With PBE+D3(BJ), we obtain for silver replacing copper (12-fold site) in cuprostibite (Cu$_{2}$Sb) (under -1.5% of biaxial strain in the (001) plane, 1 in 16) (remark: doubtful: it includes the strain energy of another functional's geometry) a substitution energy of 0.4 eV.
Calculations on phosphorus replacing selenium (site 2 of 7) in W$_{4}$SSe$_{7}$ (space group #6) (1 in 14) with rVV10 yield a substitution energy of 1.0 eV.
Calculations on Sb substituting for Se (site 8 of 9) in Sn5SSe9 (space group P3m1) (1 in 27) with r²SCAN+rVV10 (remark: doubtful: it includes the strain energy of another functional's geometry) yield a substitution energy of 2.2 eV.
With PBEsol, we obtain for gallium replacing silicon (next to 5 Ge and 5 W) in WGeSi (space group #8) (1 in 12) a substitution energy of 0.4 eV.
With PBEsol, we obtain for nitrogen replacing phosphorus (site 2 of 3) in In$_{5}$AlP$_{4}$As$_{2}$ (space group #8) (1 in 12) a substitution energy of 0.9 eV.
Calculations on Sb substituting for Ge (site 1 of 2) in Ge2STe (space group Cm) (1 in 18) with PET-OMat-S (machine-learned potential) yield a substitution energy of 0.4 eV.
With PBEsol, we obtain for carbon replacing nitrogen (site 2 of 3) in HfZrTiN$_{3}$ (space group #5) (1 in 15) a substitution energy of 1.7 eV.
Calculations on carbon replacing nitrogen in TaN (space group #194) (1 in 18) with PBE yield a substitution energy of 0.8 eV.
With PBE+D3, we obtain for cadmium replacing aluminum in AlN (space group #216) (1 in 27) a substitution energy of 5.9 eV.
Calculations on zinc replacing aluminum (next to 2 As and 2 P) in Ga$_{3}$Al$_{3}$P$_{5}$As (space group #1) (1 in 6) with PBE yield a substitution energy of 1.2 eV.
With LDA, we obtain for boron replacing carbon (site 1 of 2) in 4H-SiC (under -1.6% of biaxial strain in the (0001) plane, 1 in 16) (remark: doubtful: it includes the strain energy of another functional's geometry) a substitution energy of 2.2 eV.
With LDA, we obtain for bromine replacing tellurium (site 5 of 5) in Cd$_{4}$ZnTe$_{5}$ (space group #8) (1 in 15) (remark: doubtful: it includes the strain energy of another functional's geometry) a substitution energy of 0.2 eV.
With PBE, we obtain for Sb substituting for Si (site 4 of 5) in Ge7Si5 (space group P3m1) (1 in 15) a substitution energy of 0.8 eV.
With PBEsol, we obtain for nitrogen replacing phosphorus (site 2 of 2) in Ga$_{5}$P$_{2}$As$_{3}$ (space group #160) (1 in 8) a substitution energy of 1.3 eV.
Calculations on chlorine replacing selenium in WMoSeTe$_{3}$ (space group #156) (1 in 4) with PBEsol (remark: doubtful: it includes the strain energy of another functional's geometry) yield a substitution energy of 0.7 eV.
Calculations on mercury replacing cadmium in LiCdC$_{12}$ (space group #191) (1 in 4) with vdW-DF-cx (remark: doubtful: it includes the strain energy of another functional's geometry) yield a substitution energy of -0.4 eV.
With r2SCAN, we obtain for phosphorus replacing oxygen (1-fold site) in CSiO$_{4}$ (space group #109) (1 in 16) a substitution energy of 7.0 eV.
With PBE, we obtain for phosphorus replacing sulfur (next to 2 Ga and 1 In) in InGaS$_{2}$ (space group #31) (1 in 16) (remark: doubtful: it includes the strain energy of another functional's geometry) a substitution energy of 2.1 eV.
Calculations on a Zn substitutional on In (ZnIn) in InGaAl3N5 (space group R3m) (on 1 of 4 sublattice sites) with PBEsol+D3(BJ) (remark: doubtful: it includes the strain energy of another functional's geometry) yield a substitution energy of 0.2 eV.
Calculations on As substituting for Ge (next to 4 Ge) in Ge3C (space group P-3m1) (1 in 24) with PBE yield a substitution energy of 0.4 eV.
Calculations on phosphorus replacing tellurium in Sb$_{2}$Se$_{2}$Te (space group #166) (1 in 7) with PET-OMat-S+D3(BJ) (machine-learned potential) yield a substitution energy of 0.9 eV.
Calculations on aluminum replacing silicon (site 1 of 2) in GeSi$_{5}$N$_{8}$ (space group #82) (1 in 10) with PBEsol (remark: doubtful: it includes the strain energy of another functional's geometry) yield a substitution energy of 1.1 eV.
Calculations on bismuth replacing molybdenum (site 1 of 3) in NbMo$_{3}$S$_{8}$ (space group #25) (1 in 6) with PET-OMat-S (machine-learned potential) (remark: doubtful: it includes the strain energy of another functional's geometry) yield a substitution energy of 5.7 eV.
Calculations on silicon replacing gallium (next to 1 In and 3 Se) in In$_{2}$Ga$_{2}$Se$_{3}$Te (space group #156) (1 in 8) with PET-OMat-S+D3(BJ) (machine-learned potential) yield a substitution energy of 1.3 eV.